Computed values

Q: What does HSE06 give for Si on In's site next to Zn on In's site in bixbyite In2O3 (Ia-3) (charge +1, spin 1/2, on the In site with 6 O at a mean 2.19 Å and the In site with 6 O at a mean 2.19 Å, about C1 symmetry, nucleus: Si with 4 O at 1.65 to 1.68 Å, part of the defect, 2.63 Å from the atom with the most spin) (remark: a lower, rearranged state exists)?
A: The Voronoi spin population of the atom is -0.010 electrons, the spin-up minus spin-down s occupation in the atom's PAW sphere is -0.002 electrons, the integrated p spin density inside the atomic PAW sphere is -0.005 electrons and the integrated d spin density inside the atomic PAW sphere is -0.001 electrons.

Q: What does r2SCAN on HSE06 geometries give for Al on Sn's site next to Zn on Sn's site in rutile SnO2 (P42/mnm) (charge -2, spin 1/2, about Cs symmetry, nucleus: Sn with 6 O at 2.02 to 2.09 Å, 4.8 Å from the atom with the most spin)?
A: The Voronoi spin population of the atom is -0.001 electrons.

Q: What does PBEsol on HSE06 geometries give for a substitutional Ta impurity at the Zr site in monoclinic zirconium oxide (charge 0, spin 1/2, about C1 symmetry, nucleus: Zr with 7 O at 2.05 to 2.28 Å, 3.44 Å from the atom with the most spin)?
A: The Voronoi spin population of the atom is 0.021 electrons.

Q: What does DD-PBE0 on HSE06 geometries give for the Sr–Zr complex (Sr_{Hf}–Zr_{Hf}) in monoclinic hafnium dioxide (P21/c, No. 14) (charge -1, spin 1/2, about C1 symmetry, nucleus: Hf with 7 O at 2.03 to 2.28 Å, 3.89 Å from the atom with the most spin)?
A: The Voronoi spin population of the atom is 0.007 electrons.

Q: What does PBEsol on HSE06 geometries give for the C–Mg complex (C_{Si}–Mg_{Si}) in 4H-carborundum (4H polytype, charge +1, spin 3/2, on the hexagonal site of Si and the quasi-cubic site of Si, about Cs symmetry, nucleus: Si with 4 C at 1.85 to 1.89 Å, 4.48 Å from the atom with the most spin, mean of 2 alike)?
A: The Voronoi spin population of the atom is 0.010 electrons.

Task: estimate the r2SCAN on HSE06 geometries result for Mg on Ga's site next to Si on Ga's site in β-Ga2O3 (C2/m) (charge +1, spin 1/2, on the Ga site with 4 O at a mean 1.84 Å and the Ga site with 6 O at a mean 2.00 Å, about C1 symmetry, nucleus: Ga with 4 O at 1.83 to 1.87 Å, 4.36 Å from the atom with the most spin).
Answer: Voronoi spin population of the atom 0.001 electrons

Q: What does DD-PBE0 on HSE06 geometries give for Cr on La's site in hexagonal La2O3 (P-3m1) (charge -2, spin 5/2, about C1 symmetry, nucleus: La with 7 O at 2.35 to 2.95 Å, 3.37 Å from the atom with the most spin, mean of 2 alike) (remark: this charge is never the stable one; the ground state is unsure)?
A: The Voronoi spin population of the atom is 0.022 electrons.

Task: estimate the HSE06 result for the Ge–vacancy complex (Ge_{Y}–V_{Y}) in cubic yttrium(III) oxide (Ia-3, No. 206) (charge -1, spin 1/2, on the Y site with 6 O at a mean 2.28 Å and the Y site with 6 O at a mean 2.28 Å, about C1 symmetry, nucleus: Y with 6 O at 2.24 to 2.33 Å, 5.05 Å from the atom with the most spin) (remark: this charge is never the stable one).
Answer: Voronoi spin population of the atom 0.001 electrons, integrated p spin density inside the atomic PAW sphere 0.001 electrons and integrated d spin density inside the atomic PAW sphere 0.001 electrons

Q: What does HSE06 give for the vacancy–H complex (V_{P}–H_{i}) in zincblende gallium monophosphide (charge +1, spin 1/2, about Cs symmetry, nucleus: Ga with 3 P at 2.31 to 2.32 Å, 4.03 Å from the atom with the most spin, mean of 2 alike) (remark: this charge is never the stable one)?
A: The Voronoi spin population of the atom is 0.071 electrons, the spin-up minus spin-down s occupation in the atom's PAW sphere is 0.004 electrons, the integrated p spin density inside the atomic PAW sphere is 0.036 electrons and the integrated d spin density inside the atomic PAW sphere is 0.002 electrons.

Q: What does DD-PBE0 on HSE06 geometries give for B on Si's site next to interstitial H in HfSiO4 (I41/amd) (charge -1, spin 1/2, about C1 symmetry, nucleus: Hf with 8 O at 2.10 to 2.35 Å, 3.41 Å from the atom with the most spin) (remark: this charge is never the stable one)?
A: The Voronoi spin population of the atom is 0.018 electrons.

Task: estimate the HSE06 result for interstitial Rh in β-Si3N4 (P63/m) (charge -2, spin 1/2, about C3h symmetry, nucleus: Si with 4 N at 1.72 to 1.74 Å, 6.05 Å from the atom with the most spin, mean of 6 alike) (remark: this charge is never the stable one).
Answer: Voronoi spin population of the atom 0.001 electrons

Task: estimate the DD-PBE0 on HSE06 geometries result for a substitutional Mn impurity at the Ti site in tetragonal strontium titanium oxide (I4/mcm, No. 140) (charge -2, spin 5/2, about Ci symmetry, nucleus: Mn with 6 O at 2.08 to 2.09 Å, part of the defect and with the most spin) (remark: some of the distortion may be the host's own).
Answer: Voronoi spin population of the atom 4.449 electrons

Task: estimate the HSE06 result for As on N's site next to P on N's site in wurtzite GaN (P63mc) (charge +1, spin 1/2, about C1 symmetry, nucleus: P with 4 Ga at 2.23 to 2.28 Å, part of the defect, 3.0 Å from the atom with the most spin).
Answer: Voronoi spin population of the atom 0.252 electrons, spin-up minus spin-down s occupation in the atom's PAW sphere 0.011 electrons, integrated p spin density inside the atomic PAW sphere 0.159 electrons and integrated d spin density inside the atomic PAW sphere 0.006 electrons

Task: estimate the HSE06 result for the Ti–H complex (Ti_{Al}–H_{i}) in 2H-aluminium nitride (charge -2, spin 1, about Cs symmetry, nucleus: Ti with 1 H at 1.76 Å and 4 N at 2.11 to 2.19 Å, part of the defect and with the most spin).
Answer: Voronoi spin population of the atom 1.512 electrons, spin-up minus spin-down s occupation in the atom's PAW sphere 0.011 electrons, integrated p spin density inside the atomic PAW sphere 0.014 electrons and integrated d spin density inside the atomic PAW sphere 1.431 electrons

Task: estimate the HSE06 result for Zn on Si's site in zinc-blende SiGe (F-43m) (an ordered alloy, charge -1, spin 1/2, about Cs symmetry, nucleus: Ge with 3 Si at 2.38 to 2.41 Å and 1 Zn at 2.39 Å, 3.93 Å from the atom with the most spin, mean of 2 alike) (remark: probably depends on the cell's size).
Answer: Voronoi spin population of the atom 0.030 electrons, spin-up minus spin-down s occupation in the atom's PAW sphere 0.002 electrons, integrated p spin density inside the atomic PAW sphere 0.017 electrons and integrated d spin density inside the atomic PAW sphere 0.002 electrons

Q: What does DD-PBE0 on HSE06 geometries give for the As–B complex (As_{Ga}–B_{Ga}) in zincblende gallium monoarsenide (F-43m, No. 216) (charge +1, spin 1/2, about Cs symmetry, nucleus: Ga with 4 As at 2.45 to 2.49 Å, 5.72 Å from the atom with the most spin)?
A: The Voronoi spin population of the atom is 0.022 electrons.